[rev-vdW-DF2] reaction Al(hfac)(CH3)* → Al(CH3)* + hfac* on Al/Cu-terminated θ-CuAl2(101), hfac: hexafluoroacetylacetonate (remark: this method puts whole depositions too far uphill; the surface itself rearranges): ΔEr (each adsorbed species calculated separately) = 0.96 eV
[r²SCAN] amorphous oxide of In and Zn in the atomic ratio 2:1, In atom (bonded to 5 O; 3.33 Å from the defect) at interstitial H (charge +1; as a hydroxyl; nearest metals Zn at 2.4 Å, In at 2.6 Å, In at 2.7 Å, In at 2.7 Å and Zn at 3.0 Å) (remark: not checked against measurements; a learned potential made the glass; includes a lasting rearrangement of the glass; without the cell's charged background, about 0.2 eV higher per unit of positive charge; with the core hole its sign may differ): initial-state ΔBE(In 1s) vs. the In mean in the defect-free film = 0.27 eV, initial-state In 1s core-level binding energy shift relative to the same atom in the defect-free structure = -0.15 eV